{"compound": "LaAg2Zn", "space_group": "R-3m", "system": "on the lattice of SrAg2Zn", "method": "rev-vdW-DF2", "N(E) within ~0.2 eV of E_F [states/eV per atom]": 0.881, "Fermi-surface average of v_F [10⁵ m/s]": 4.054}
{"compound": "BeGePAs", "space_group": "I212121", "method": "PET-OMat-S (machine-learned potential)", "formation energy per atom [eV per atom]": -0.23}
{"compound": "In4P3As", "space_group": "P3m1", "method": "HSE06", "theoretical VBM–CBM gap [eV]": 1.05}
{"compound": "CaLaPS", "space_group": "R3m", "method": "PET-MAD-S 1.6 (machine-learned potential)", "atomic volume [Å3/atom]": 25.9}
{"compound": "Ti7Al", "space_group": "P4/mmm", "method": "PET-OMat-S (machine-learned potential)", "formation energy per atom [eV per atom]": -0.10}
{"compound": "Os3As2", "space_group": "P-3m1", "system": "+1.5% shear strain between [0001] and [11-20]", "method": "r²SCAN", "N(E) within ~0.2 eV of E_F [states/eV per atom]": 0.663, "strain energy per atom [meV/atom]": 1.064, "shear stress σ_s [GPa]": 1.439}
{"compound": "KNaBaSn", "space_group": "F-43m", "method": "PBEsol", "C44 [GPa]": 12.20, "Voigt-Reuss-Hill Poisson ratio ν_VRH": 0.268, "longitudinal acoustic velocity (polycrystalline average) [km/s]": 2.951, "aggregate shear-wave velocity V_S [km/s]": 1.661, "θ_D from elastic constants [K]": 169.2}
{"compound": "AlB2N2P", "space_group": "I-4m2", "system": "+3% uniaxial strain along [110]", "method": "HLE16", "theoretical smallest valence-to-conduction band gap at the same k-point [eV]": 1.782}
{"compound": "LiSO3F", "space_group": "C2/m", "system": "-0.75% biaxial strain in the (001) plane", "method": "CHGNet 0.3.0+D3(BJ) (machine-learned potential)", "strain energy per atom [meV/atom]": 0.188, "average in-plane stress (tensile positive) [GPa]": -0.324}
{"compound": "rhombohedral graphite (C)", "system": "at 1.5 GPa", "method": "LDA", "remark": "doubtful: the k-mesh, or the interpolation on it, may be too coarse; without LO-TO splitting", "top zone-centre optical mode [1/cm]": 1628, "measured": "C (diamond, Fd-3m) at ambient pressure: highest zone-centre phonon 1332 cm⁻¹ (single crystal, Raman)"}
{"compound": "Au3Ag4", "space_group": "Immm", "system": "+3.6% uniaxial strain along [010], other dimensions held", "method": "MACE-MPA-0 (machine-learned potential)", "remark": "without LO-TO splitting", "top zone-centre optical mode [1/cm]": 121}
{"compound": "Zr2GaN", "space_group": "R-3m", "system": "on the lattice of Ti2GaN", "method": "PET-OMat-S (machine-learned potential)", "remark": "without LO-TO splitting", "top zone-centre optical mode [1/cm]": 668}